Computed values

a single layer of SnS-type GeS (at +2% biaxial strain, uniform polarization reversal at fixed lattice, s is the path length over all atoms) was studied in r2SCAN+rVV10 (remark: not checked against measurements), where its energy relative to the start at s = 0.22 Å equals 84.1 meV per 4-atom cell, its energy relative to the start at s = 0.51 Å equals 452.1 meV per 4-atom cell, its energy relative to the start at s = 0.76 Å equals 638.7 meV per 4-atom cell, its energy relative to the start at s = 1.28 Å equals 279.4 meV per 4-atom cell and its energy relative to the start at s = 1.62 Å equals 242.8 meV per 4-atom cell.